Simulation summary

We ran PBE on TaCrN2 (space group Imm2) (fixed TaWN2 cell) and found that its density of states within about 0.2 eV of the Fermi level is 0.533 states/eV per atom, its mean Fermi velocity is 1.945 10⁵ m/s, its spin polarisation near the Fermi level is 77.93 % and its largest spin moment on one atom is 1.160 μB.